Simulation summary

tetragonal Zr5Al3C2 (space group I4/mmm, tetragonal) was studied in r2SCAN meta-GGA, where its volume equals 17.5 Å³/atom.

Within r2SCAN+rVV10, tetragonal AgZn2InTe4 (space group I-4, tetragonal) is found to have a net moment of 0.00 μB/atom.

orthorhombic Ca2TiSe4 (space group Immm, orthorhombic) was studied in r2SCAN meta-GGA, where its net moment equals 0.00 μB/atom.

Within DFT (PBEsol), tetragonal W2B (space group I4/mcm, tetragonal) is found to have a density of 17.27 g/cm³, an energy above competing phases of -15 meV/atom and a states at Fermi level of 0.60 per eV per atom. As measured, it has a density of 17.09 g/cm³.

triclinic AuScGeO5 (space group P-1, triclinic) was studied in r2SCAN meta-GGA, where its density equals 6.17 g/cm³, its energy above competing phases equals 63 meV/atom and its cohesive energy equals 5.08 eV/atom.

orthorhombic Mn5CoGe2 (001) (space group Amm2, orthorhombic) was studied in r2SCAN meta-GGA, where its surface energy equals 1.33 J/m2.

Within r2SCAN meta-GGA, nitratine (NaNO3) (space group R-3c) is found to have a bulk modulus of 32 GPa. When it is measured, the bulk modulus is 26.2 GPa.

monoclinic SrCrCoPdP3 (space group Pc, monoclinic) was studied in r2SCAN meta-GGA (remark: the magnetic order is undecided), where its net moment equals 0.29 μB/atom.

Within r2SCAN+rVV10, triclinic Ag2S2O5 (space group P1, triclinic) is found to have an energy of formation of -0.97 eV/atom.

Within r2SCAN meta-GGA, hexagonal VAs (space group P6_3/mmc, hexagonal) is found to have a density of 6.25 g/cm³, a cohesive energy of 4.32 eV/atom and a states at Fermi level of 0.298 per eV per atom. In the lab, VAs (Pnma) shows a density of 6.28 g/cm³.

Within r2SCAN meta-GGA, tetragonal Li2MnO2 (110) (space group I-42d, tetragonal) (remark: perhaps lowered by a distortion) is found to have a surface energy of 0.46 J/m2.

tetragonal Ta2Ni7Se (space group P4/nmm, tetragonal) was studied in r2SCAN+rVV10, where its energy of formation equals -0.34 eV/atom.